When AuTi₆As₂ (P-62m) is calculated with SOGGA, the DOS within ~0.2 eV of EF is 0.726 states/eV per atom. We ran r2SCAN on the (11-20) Au₆SrSi surface (R-3m) (film 10.1 angstroms in thickness) and found that its DOS within ~0.2 eV of EF is 0.279 states/eV per atom. We ran LDA on PtRh₄Ta₅ (P4/mmm) and found that its DOS within ~0.2 eV of EF is 0.728 states/eV per atom. When the (100) surface of V4N3 (I4/mmm) (10.1 Å film) is calculated with HSE06, the DOS within ~0.2 eV of EF is 0.399 states/eV per atom. When Ni₂BaGe (P6₃/mmc) is calculated with r2SCAN, the DOS within ~0.2 eV of EF is 0.730 states/eV per atom. When In₂Au₄Sb (R-3m) is calculated with OFR2, the DOS within ~0.2 eV of EF is 0.414 states/eV per atom. We ran MS-PBEl on Ag₄Pd₃ (Immm) and found that its DOS within ~0.2 eV of EF is 0.368 states/eV per atom. When the (100) InAu₂Hf₂ surface (P4₂/mnm) (film 11.2 angstroms in thickness) is calculated with vdW-DF-cx, the DOS within ~0.2 eV of EF is 0.776 states/eV per atom. When the (110) Zr₄Hf₄Sc₃ surface (Immm) (film 7.7 angstroms in thickness) is calculated with TASK, the DOS within ~0.2 eV of EF is 1.371 states/eV per atom. We ran r2SCAN+SOC on Nb₃B₂ (P4/mbm) and found that its DOS within ~0.2 eV of EF is 0.252 states/eV per atom. We ran HSE06 on the (10-11) surface of PtAg (R-3m) (7.2 Å film) and found that its DOS within ~0.2 eV of EF is 0.639 states/eV per atom. We ran rev-vdW-DF2 on Ca4Mg (I4/m) and found that its DOS within ~0.2 eV of EF is 1.222 states/eV per atom. When the (100) Bi₂Ag₂Ba surface (P4/nmm) (film 4.9 angstroms in thickness) is calculated with PBEsol (remark: doubtful), the DOS within ~0.2 eV of EF is 0.304 states/eV per atom. When the (10-11) SnAu₂In₂ surface (P-3m1) (film 10.1 angstroms in thickness) is calculated with rev-vdW-DF2, the DOS within ~0.2 eV of EF is 0.445 states/eV per atom. We ran HSEsol on the (10-10) surface of Zr2V3Pt (P63/mmc) (13.2 Å film) and found that its DOS within ~0.2 eV of EF is 0.711 states/eV per atom. When Ta₂PtS₄Se₂ (C2/m) is calculated with HSE06+D3(BJ), the DOS within ~0.2 eV of EF is 0.117 states/eV per atom. We ran r2SCAN on the (110) surface of Hf2ZrCoCu2Al3 (Amm2) (7.5 Å film) and found that its DOS within ~0.2 eV of EF is 0.834 states/eV per atom. When the (100) surface of Ti2Ga3 (P4/m) (15.5 Å film) is calculated with HSE06, the DOS within ~0.2 eV of EF is 0.405 states/eV per atom. When the (110) surface of V2IrTe6 (C2/m) (7.7 Å film) is calculated with r2SCAN, the DOS within ~0.2 eV of EF is 0.444 states/eV per atom, the spin polarization near EF is 33.46 % and the maximum local spin moment is 2.064 Bohr magnetons. When the (10-10) surface of Co5Al (P-62m) (3.7 Å film) is calculated with HSE06 (remark: doubtful: the cells may be in different spin or electronic states, so their differences needn't come from the stated change), the DOS within ~0.2 eV of EF is 0.281 states/eV per atom, the spin polarization near EF is -4.48 % and the maximum local spin moment is 2.195 Bohr magnetons. When the (001) TiZrN surface (C2/m) (film 9.9 angstroms in thickness) is calculated with HSE06, the DOS within ~0.2 eV of EF is 0.556 states/eV per atom. When the (110) surface of CaYAgAl (F-43m) (12.8 Å film) is calculated with r2SCAN, the DOS within ~0.2 eV of EF is 0.681 states/eV per atom. When the (311) L12 Cu₃Au surface (Pm-3m) (film 5.6 angstroms in thickness) is calculated with r2SCAN+SOC (remark: doubtful), the DOS within ~0.2 eV of EF is 0.374 states/eV per atom. When the (10-10) surface of VMoP2 (P-3m1) (10.9 Å film) is calculated with PBEsol, the DOS within ~0.2 eV of EF is 0.646 states/eV per atom. We ran PBEsol on the (010) surface of Ca3Pt4Ga2 (C2/m) (4.2 Å film) (remark: doubtful) and found that its DOS within ~0.2 eV of EF is 0.441 states/eV per atom. When the (11-20) AlAg₃ surface (P-6m2) (film 7.2 angstroms in thickness) is calculated with HISS, the DOS within ~0.2 eV of EF is 0.223 states/eV per atom. When the (100) CoRh₂Fe surface (I-4m2) (film 3.6 angstroms in thickness) is calculated with PBEsol, the DOS within ~0.2 eV of EF is 1.624 states/eV per atom, the spin polarization near EF is -27.94 % and the maximum local spin moment is 3.093 Bohr magnetons. When the (100) Pd₂LaMg₂ surface (I4/mmm) (film 8.2 angstroms in thickness) is calculated with optB88-vdW, the DOS within ~0.2 eV of EF is 0.474 states/eV per atom. When the (100) Ag₈AuPt₂ surface (C2/m) (film 7.0 angstroms in thickness) is calculated with PBEsol (remark: doubtful), the DOS within ~0.2 eV of EF is 0.349 states/eV per atom. We ran PBEsol on the (101) surface of Ta4W5 (I4/mmm) (9.1 Å film) and found that its DOS within ~0.2 eV of EF is 0.821 states/eV per atom. We ran PBEsol on the (110) ZnCo₃ surface (P4/mmm) (film 5.3 angstroms in thickness) and found that its DOS within ~0.2 eV of EF is 1.289 states/eV per atom and its maximum local spin moment is 1.910 Bohr magnetons. We ran HISS on the (010) surface of HfSb2 (Pnnm) (3.7 Å film) and found that its DOS within ~0.2 eV of EF is 0.413 states/eV per atom.